RhCoCl6 in R-3, at 12 GPa / revTPSS / magnetic moment: 0.00 Bohr magnetons per atom
MoV2S4Se2 in P-6m2 / PBEsol+SOC / electronic density of states near the Fermi level (within about 0.2 eV): 0.450 states/eV per atom / highest spin moment of any atom: 0.736 μ_B / magnitude of the largest atomic orbital magnetic moment: 0.002 μ_B
AgLuS2 in I4_1md, at 3 GPa / BLYP+D3 (remark: doubtful) / volume: 20.1 Å³ per atom
In2Al5Sb6As in R3m, -4.5% biaxial strain in the (0001) plane, other dimensions held / PBEsol (remark: doubtful: the gap is so narrow that the bands may be crossed or inverted) / calculated E_g^dir: 0.020 eV